r²SCAN+rVV10 predicts that KUS₂ in R3̄m has a calculated E_g^SOC of 0.00 eV.
DFT (r2SCAN) gives Rb7NaZn2O6 in P-1 a Rb 4p PDOS per atom integrated over occupied states of 6.0, a barycentre of the filled part of the Rb 4p band referenced to the valence band edge E_v of -10.77 eV, a Zn 3d PDOS per atom integrated over occupied states of 9.9, a barycentre of the filled part of the Zn 3d band referenced to the valence band edge E_v of -5.08 eV, an O 2p PDOS per atom integrated over occupied states of 5.4 and a barycentre of the filled part of the O 2p band referenced to the valence band edge E_v of -1.03 eV.